DFT results

Rb2PbCuF6 [I4/m] by r2SCAN+U -> 3d-projected electron count per Cu site in the occupied bands 9.1, centroid of the occupied Cu 3d PDOS (E_VBM = 0) -3.47 eV, 2p-projected electron count per F site in the occupied bands 5.7, centroid of the occupied F 2p PDOS (E_VBM = 0) -3.31 eV
RhNiLaB2C [I-4m2] by r2SCAN meta-GGA -> 4d-projected electron count per Rh site in the occupied bands 8.2, centroid of the occupied Rh 4d PDOS (EF = 0) -3.15 eV, 2p-projected electron count per B site in the occupied bands 2.4, centroid of the occupied B 2p PDOS (EF = 0) -4.53 eV, 2p-projected electron count per C site in the occupied bands 3.3, centroid of the occupied C 2p PDOS (EF = 0) -4.39 eV